DFT results

crystal, system, functional, remark, "EB(C 1s) (adsorbate-free surface E_vac = 0, calibrated to one experimental line) [eV]"
amorphous SiO2 with 4.1 OH groups/nm², "C atom (in a molecule with no bond to the surface; bonded to 3 H and S) of intact adsorbed MeSO3H, adsorbed at an areal density of 0.69/nm²", r2SCAN ΔSCF on r2SCAN+rVV10 geometries, "its lab check passed, but had no case like this; one small patch, and a learned potential made the glass; the surface is metastable, as it has a lower form", 290.91